Calculated properties

Task: estimate the PET-OMat-S (machine-learned potential) result for monoclinic Au2CuPd2 in #12.
Answer: Voigt–Reuss–Hill shear modulus 34.06 GPa, VRH-averaged elastic modulus E 94.80 GPa and polycrystalline Poisson's ratio ν (Hill average) 0.392

Task: estimate the hybrid DFT (HSE06) result for a neutral I vacancy in Pb2AsI in R3m (28-atom cell, from the pure elements) (remark: doubtful: it includes the strain energy of another functional's geometry).
Answer: E_f 2.09 eV

Q: What does SevenNet-0 (machine-learned potential) give for orthorhombic As2In3P in #44?
A: The elastic Debye temperature θD is 213.4 K.

Task: estimate the r2SCAN+D3(BJ) result for the (11-20) surface of CsNaPH in P3m1 (5.1 Å film).
Answer: calculated minimum direct band gap 0.613 eV

Task: estimate the DFT (r2SCAN) result for magnesium substituting for lanthanum (MgLa) in monoclinic LaNi2O4 in #15 (on 1 of 4 sublattice sites).
Answer: substitution energy 4.02 eV

Q: What does DFT (PBEsol) give for selenium substituting for germanium (SeGe) in monoclinic Ge2N2O in #8 (on 1 of 12 sublattice sites) (remark: doubtful: it relaxed to a cell whose proportions differ from the given one's by over 8%)?
A: The calculated maximum bandgap in the neighbourhood of the Fermi energy is 2.036 eV and the calculated ε(lowest unoccupied) − ε(highest occupied) is 2.036 eV.

Task: estimate the hybrid DFT (HSE06) result for arsenic substituting for selenium (AsSe) in rhombohedral Hg2SeTe3Zn2 in #160 (on 1 of 4 sublattice sites).
Answer: calculated maximum bandgap in the neighbourhood of the Fermi energy 0.479 eV and calculated ε(lowest unoccupied) − ε(highest occupied) 0.000 eV

Task: estimate the HISS result for the (110) tetragonal BiTaTi2 surface in #123 (4.9 Å slab).
Answer: density of states within about 0.2 eV of the Fermi energy 0.696 states/eV per atom

Q: What does DFT (r2SCAN) give for monoclinic B4Nb in #12?
A: The bulk elastic modulus is 250 GPa.

Task: estimate the DFT (PBEsol) result for the (110) tetragonal In2MgRh3 surface in #123 (6.7 Å slab).
Answer: density of states within about 0.2 eV of the Fermi energy 0.667 states/eV per atom

Task: estimate the DFT (r2SCAN) result for the (100) tetragonal Ir2LaMg4 surface in #136 (8.4 Å slab).
Answer: work function φ 3.67 eV

Q: What does r2SCAN+rVV10 give for F substituting for O (site 2 of 2) in a sheet of CoSb2O3Br2 (1 in 12) (remark: not the ground state)?
A: The cell spin magnetic moment is 11 μ_B and the largest on-site spin moment is 2.518 μ_B.

Task: estimate the DFT (LDA) result for cubic GaRh3 in #221.
Answer: bulk elastic modulus 264 GPa

Q: What does DFT (r2SCAN) give for Fe5Co4Pd in P4/m?
A: The formation energy from the elements is -0.16 eV per atom.

Task: estimate the GAM result for monoclinic BiCu2SbSr2 in #12 (remark: doubtful: it includes the strain energy of another functional's geometry).
Answer: mixing enthalpy with respect to P63/mmc SrCuBi and P63/mmc SrCuSb 2.805 meV/atom

Task: estimate the DFT (r2SCAN) result for monoclinic Al7Hg2InSb8Te2 in #6.
Answer: average distance d_avg from In to the 4 nearest atoms 2.804 Å and average distance d_avg from Al to the 4 nearest atoms 2.687 Å